Calculated properties

HSE06-D3(BJ)//r²SCAN+rVV10 run on amorphous InGaZnO₄ surface with an OH density of 6.9 nm⁻², reaction O-SiH3* + H2O → O-SiH2(OH)* + H2 (co-reactant's ligand exchange; following O-H* + SiH3(NiPr2) → O-SiH3* + HNiPr2; the grafted Si is bonded to one O of the surface), 1.16 nm² slab cell (remark: r2SCAN+rVV10 missed its lab check on barriers; a higher saddle may lie on the way; one patch of a glass that a learned potential made; the barrier may be largely the molecule's release from another site) finished: activation barrier (from the adsorbed state) = 1.52 eV, transition-state energy (relative to the separated reactants) = 0.46 eV, reverse barrier (from the adsorbed products) = 1.59 eV
rev-vdW-DF2//r²SCAN+rVV10 run on amorphous HfO2 with 6.7 OH per nm², reaction GeH4 → GeH3* + H*, 1.19 nm² cell (remark: r2SCAN+rVV10 missed its lab check on barriers; one patch of a glass that a learned potential made) finished: activation barrier (from the adsorbed state) = 1.45 eV, transition-state energy (relative to the separated reactants) = 1.14 eV
ωB97M-V//r²SCAN+rVV10 run on amorphous Al₂O₃ surface with an OH density of 7.2 nm⁻², reaction C3H9OSi* + H* → C3H10OSi at a full inhibitor layer of chlorotrimethylsilane (bound by SiMe3Cl + H* → SiC3H9* + HCl; 2.7 per nm²), lateral cell area: 1.11 nm² (remark: r2SCAN+rVV10 missed its lab check on layers' densities and losses; one patch of a glass that a learned potential made; the slab has a lower form) finished: activation barrier = 0.58 eV, reaction energy (to the adsorbed products) = 0.34 eV, reaction energy (to the separated products) = 1.46 eV, desorption energy of the gaseous product = 1.12 eV
RPBE//r²SCAN+rVV10 run on F-terminated α-cristobalite SiO₂(101) (4.9 F nm⁻²), etch step (*O)2SiF2 + ClF3(g) → (*O)SiF3 + *OClF2 (ClF3 breaking the Si-O back bond; once the site has reacted with 1 HF), periodic slab with a lateral area of 1.63 nm² (remark: r2SCAN+rVV10 missed its lab check on barriers; a lower path may exist) finished: activation barrier (from the adsorbed state) = 1.30 eV, transition-state energy (relative to the separated reactants) = 1.41 eV, overall barrier (largest rise from any state to a later one) = 1.41 eV